compound & space group & theory & result \\
\hline
HfSn$_2$O$_4$ & P4$_2$/mbc, no. 135 & a learned potential, on slabs that it relaxed and DFT didn't & average surface energy of the equilibrium crystal shape from slabs relaxed with a machine-learned potential rather than DFT 0.55 J/m^2; relative area of the predominant {hkl} family on the equilibrium crystal shape (ECS), from MLIP-optimized slabs without DFT reoptimization 47 %; equilibrium crystal shape (ECS) flatness (slabs relaxed by ML potential, not DFT) 1; elongation of the equilibrium crystal shape from slabs relaxed with a machine-learned potential rather than DFT 2.8; ECS sphericity from MLFF-relaxed slabs without DFT relaxation 0.84 \\
AgCuMgSiTe4 & Pc & r2SCAN+rVV10 & cell volume per atom 29.0 Å³/atom \\
BiSn$_5$Se$_6$ & C2/m, no. 12 & rev-vdW-DF2 & mass per unit volume 6.39 g/cm^3; DOS at the Fermi level 0.332 per eV per atom \\
TiAlO3 & R32 & r2SCAN & magnetic moment per atom 0.20 Bohr magnetons per atom \\